Calculated properties

* TiGeSi in F222, under uniaxial strain of +3% in the [100] direction, other dimensions fixed: DFT (PBEsol) mean distance to the nearest neighbour 2.591 Å, shortest distance from Si to its first shell of neighbours 2.590 Å, longest distance from Si to its first shell of neighbours 2.880 Å